Computed values

Within r2SCAN, Ga2Al4O8(O2) in #58 is found to have an E(VB) − E(VB−1) of 0.00 eV. C22H18O6 in #5 was studied in r2SCAN+rVV10, where its E(VB) − E(VB−1) equals 0.22 eV. Rb4Y3InO8 in R-3m was studied in r2SCAN, where its E(VB) − E(VB−1) equals 0.00 eV. Within r2SCAN+rVV10, CdGaAlSe3S in #1 is found to have an E(VB) − E(VB−1) of 0.01 eV.